First-principles data

Q: What does DFT-LDA give for KNa3C4N4 (Pm) (remark: doubtful)?
A: The m<sub>h</sub>* (harmonic average over directions) is 8.117 mₑ.

Task: estimate the r²SCAN result for Cu<sub>2</sub>ZnGeSe<sub>2</sub>Te<sub>2</sub> (Fmm2).
Answer: E<sub>f</sub> -0.31 eV per atom

Q: What does MACE-MPA-0 (machine-learned potential) give for Nb<sub>4</sub>Mo<sub>3</sub>Pt (Pmmm) (remark: without LO-TO splitting)?
A: The ω<sub>max</sub>(Γ) is 239 1/cm.

Q: What does r²SCAN give for Mg<sub>2</sub>Hg<sub>2</sub>ZnS<sub>5</sub> (R3m)?
A: The E<sub>f</sub> is -0.93 eV per atom.

Task: estimate the GGA-PBEsol result for CdHgZn<sub>2</sub>S<sub>4</sub> (R3m) (uniaxial [11-20] strain of -4.5%, laterally clamped).
Answer: frequency of the lowest Γ-point optical mode (negative values denote imaginary frequencies) 22.00 1/cm

Experiment gives BaMoO4 (I41/a) an optical gap of 4.3 eV (scheelite, powder, solid-state synthesis at 900 C, crystallite size 154 nm, UV-Vis absorption).
Task: estimate the HSE result for scheelite-type barium molybdate (I4<sub>1</sub>/a).
Answer: computed band-gap energy 5.59 eV

Q: What does r²SCAN+SOC give for Au<sub>3</sub>Ag (Pmm2) (external pressure of 4.5 GPa)?
A: The cell volume per atom is 16.8 Å3/atom.

Task: estimate the DFT-LDA result for TiCoGe (P-62m) (uniaxial [11-20] strain of -3.6%, laterally clamped).
Answer: computed band-gap energy 0.00 eV

Task: estimate the GGA-PBEsol result for Be<sub>4</sub>Te<sub>3</sub>O (P-43m) (remark: without LO-TO splitting).
Answer: ω<sub>max</sub>(Γ) 553 1/cm

Task: estimate the HSE12 result for Si<sub>4</sub>C<sub>3</sub>Ge (P-43m) (external pressure of 16 GPa).
Answer: N(E) within ~0.2 eV of E<sub>F</sub> 0.062 states/eV per atom

Task: estimate the PBEsol on HSE06 bands with spin–orbit coupling result for ordered Sn<sub>0.25</sub>Si<sub>0.25</sub>Ge<sub>0.5</sub> (P-4m2) (external pressure of 0.5 GPa).
Answer: spherically averaged electron mobility μ<sub>n</sub> (300 K) 3206 cm2/V·s, mobility of electrons within the basal plane at T = 300 K 2910 cm2/V·s, mobility of electrons parallel to the c axis at T = 300 K 3799 cm2/V·s, direction-averaged hole drift mobility at 300 K 3214 cm2/V·s and hole drift mobility μ<sub>p</sub> (⊥ c, T = 300 K) 3385 cm2/V·s

Q: What does GGA-PBEsol give for LaIrGeN (P4/nmm)?
A: The E<sub>f</sub> is -0.94 eV per atom.

Task: estimate the r²SCAN result for Al<sub>2</sub>SnTe (I-42d).
Answer: frequency of the lowest Γ-point optical mode (negative values denote imaginary frequencies) 63.50 1/cm, average high-frequency dielectric constant 11.44 and directionally averaged long-wavelength refractive index 3.383

Task: estimate the SCAN+rVV10 result for Ruddlesden-Popper K<sub>3</sub>Zn<sub>2</sub>F<sub>7</sub> ((100)-plane biaxial strain: +2.4%, cell clamped out of plane).
Answer: computed band-gap energy 4.62 eV

Q: What does r²SCAN give for TiSi<sub>2</sub>C<sub>3</sub> (Pmm2)?
A: The theoretical density is 3.445 g/cm³, the mean nearest-neighbour (NN) spacing is 1.914 Å, the a-axis length is 3.146 Å, the b is 9.503 Å, the cell length c is 4.517 Å and the ⟨d<sub>NN</sub>⟩ (Ti site, 4-fold coordination) is 2.019 Å.

Task: estimate the r²SCAN result for Ca<sub>3</sub>SeC<sub>3</sub> (Cmmm) (uniaxially strained by +1% along [010]) (remark: without LO-TO splitting).
Answer: ω<sub>max</sub>(Γ) 1665 1/cm